Simulation summary

monoclinic Y₅SbSe₄ [C2/m], Br at the Se position (Br_{Se}) (site 2 of 2), 1 out of 20 | r²SCAN | density of states within about 0.4 eV of the Fermi level 0.475 states/eV per atom